r²SCAN predicts that Ag₂AlBSe₄ (I-4, no. 82) has a formation energy of -0.4 eV per atom.
PBEsol+D3(BJ) predicts that ordered GaP₀.₅Sb₀.₅ (Pmc2₁, no. 26) has a formation energy of -0.2 eV per atom.
optB88-vdW predicts that the La-Co-Al-Ga compound La₂Co₈AlGa (Immm, no. 71) (remark: doubtful: it includes the strain energy of another functional's geometry) has a formation energy of -0.2 eV per atom.
PET-OMAD-S (machine-learned potential) gives copper indium selenide (CuInSe₂) (R3m, no. 160) a formation energy of -0.4 eV per atom. In the lab, CuInSe2 (I-42d) shows a formation enthalpy of -200 kJ/mol, or -0.52 eV/atom.
r²SCAN+rVV10 gives Hf2ZrSnS8 (C2/m) a formation energy of -1.5 eV per atom.
GGA-PBEsol gives yttrium aluminum oxide (Y₆Al₂O) (Fm-3m, no. 225) a formation energy of -0.9 eV per atom.
WC predicts that AgCuTlInTe₄ (I-4, no. 82) (remark: doubtful: it includes the strain energy of another functional's geometry) has a formation energy of -0.1 eV per atom.
PET-OMAD-S (machine-learned potential) gives RbBC (P6₃/mmc, no. 194) a formation energy of 0.4 eV per atom.